Zr10As11 (P-6m2) | r2SCAN meta-GGA | net magnetic moment 0.0 μB/atom
Au₃Nd₂LaBa (#63) | r2SCAN meta-GGA (remark: 4f moments left out) | net magnetic moment 0.0 μB/atom
Be₂₄C₉N₄ (#164) | r2SCAN meta-GGA | net magnetic moment 0.0 μB/atom
In₂Pt₃Hf₃Sb (#44) | r2SCAN meta-GGA | net magnetic moment 0.0 μB/atom
WRu2Os (Pmmn) | r2SCAN meta-GGA | net magnetic moment 0.0 μB/atom
AgZr3Te6 (P-31m) | r2SCAN meta-GGA | net magnetic moment 0.0 μB/atom
BeOsSi (#107) | r2SCAN meta-GGA | net magnetic moment 0.0 μB/atom
RuSrH₈ (#142) | r2SCAN meta-GGA | net magnetic moment 0.0 μB/atom
KAg3GaTa3O12 (P21/m) | r2SCAN meta-GGA | net magnetic moment 0.1 μB/atom
CoFe₄Sb₂Te₂ (#8) | r2SCAN meta-GGA | net magnetic moment 1.4 μB/atom
PdHfGe (#216) | r2SCAN meta-GGA | net magnetic moment 0.0 μB/atom
Au₆V₂Ti₂N₃ (#166) | r2SCAN meta-GGA | net magnetic moment 0.0 μB/atom